TaW2 (P-3m1)
functional: DFT (PBEsol)
density: 18.74 g/cm³
mean distance to the nearest neighbour: 2.753 Å
lattice constant a: 4.506 Å
lattice constant c: 2.765 Å
mean distance from the Ta site to its 8 nearest neighbours: 2.766 Å

Sc2AlC2 (I4/mmm)
functional: r2SCAN meta-GGA
density: 3.400 g/cm³
mean distance to the nearest neighbour: 2.076 Å
lattice constant a: 3.319 Å
lattice constant c: 12.50 Å
mean distance from the Al site to its 2 nearest neighbours: 1.942 Å

Pt2GeSi (P4mm)
functional: DFT (PBEsol)
density: 13.55 g/cm³
mean distance to the nearest neighbour: 2.482 Å
lattice constant a: 3.463 Å
lattice constant c: 5.014 Å
mean distance from the Pt site to its 10 nearest neighbours: 2.732 Å

Hf2ZrC3 (P-3m1)
functional: DFT (PBEsol)
density: 10.82 g/cm³
mean distance to the nearest neighbour: 2.310 Å
lattice constant a: 3.272 Å
lattice constant c: 8.014 Å
mean distance from the Zr site to its 6 nearest neighbours: 2.328 Å

HfZrNi4Si4 (Cmmm)
functional: DFT (PBEsol)
density: 7.688 g/cm³
mean distance to the nearest neighbour: 2.369 Å
lattice constant a: 5.266 Å
lattice constant b: 9.613 Å
lattice constant c: 5.263 Å
mean distance from Zr to its 16 nearest neighbours: 2.957 Å

MgAgSb (F-43m)
functional: DFT (PBEsol)
density: 6.223 g/cm³
mean distance to the nearest neighbour: 2.802 Å
lattice constant a: 6.472 Å
mean distance from the Ag site to its 8 nearest neighbours: 2.802 Å

GaInBP3 (P3m1)
functional: DFT (PBEsol)
density: 4.255 g/cm³
mean distance to the nearest neighbour: 2.195 Å
lattice constant a: 3.724 Å
lattice constant c: 9.369 Å
mean distance from the In site to its 4 nearest neighbours: 2.450 Å

Mg2TiSiO6 (R3)
functional: DFT (PBEsol)
density: 3.861 g/cm³
mean distance to the nearest neighbour: 1.858 Å
lattice constant a: 4.922 Å
lattice constant c: 13.56 Å
mean distance from Ti to its 6 nearest neighbours: 1.966 Å
mean distance from Si to its 6 nearest neighbours: 1.812 Å

B2AlP2Sb (I-4m2)
functional: DFT (PBEsol)
density: 3.901 g/cm³
mean distance to the nearest neighbour: 2.135 Å
lattice constant a: 3.558 Å
lattice constant c: 15.62 Å
mean distance from the B site to its 4 nearest neighbours: 2.152 Å

Ga (Cmce)
functional: DFT (PBEsol)
density: 6.065 g/cm³
mean distance to the nearest neighbour: 2.480 Å
shortest distance from Ga to its first shell of neighbours: 2.480 Å
longest distance from Ga to its first shell of neighbours: 2.778 Å
measured: density 5.907 g/cm³ (at STP)

alpha-gallium(III) fluoride
functional: DFT (PBEsol)
density: 4.490 g/cm³
mean distance to the nearest neighbour: 1.901 Å
lattice constant a: 4.970 Å
lattice constant c: 13.15 Å
mean distance from Ga to its 6 nearest neighbours: 1.901 Å
measured: density 4.47 g/cm³ (trigonal, heated in F2 at 630 C), a = 5, c = 12.97 Å (VF3 type)

ZrScRu2 (P4/mmm)
functional: DFT (PBEsol)
density: 8.600 g/cm³
mean distance to the nearest neighbour: 2.768 Å
mean distance from Zr to its 8 nearest neighbours: 2.768 Å
mean distance from Sc to its 8 nearest neighbours: 2.768 Å

CaMg3O4 (Pm-3m)
functional: DFT (PBEsol)
density: 3.452 g/cm³
mean distance to the nearest neighbour: 2.200 Å
lattice constant a: 4.399 Å
mean distance from Ca to its 6 nearest neighbours: 2.200 Å
mean distance from Mg to its 6 nearest neighbours: 2.200 Å

Pt (Fm-3m), -2.4% uniaxial strain along [110]
functional: DFT (PBEsol)
density: 21.68 g/cm³
mean distance to the nearest neighbour: 2.704 Å
shortest distance from Pt to its first shell of neighbours: 2.704 Å
longest distance from Pt to its first shell of neighbours: 2.790 Å
mean transverse strain: 0.905 %
measured: unstrained Pt (fcc, Fm-3m): density 21.4 g/cm³ (293 K)

B2 AuZn
functional: DFT (PBEsol)
density: 14.23 g/cm³
mean distance to the nearest neighbour: 2.709 Å
lattice constant a: 3.129 Å
mean distance from the Au site to its 8 nearest neighbours: 2.709 Å
measured: a = 3.146 Å (B2 (CsCl type))

VTaSi2 (P-6m2)
functional: DFT (PBEsol)
density: 6.226 g/cm³
mean distance to the nearest neighbour: 2.421 Å
lattice constant a: 4.281 Å
lattice constant c: 4.841 Å
mean distance from the Si site to its 5 nearest neighbours: 2.451 Å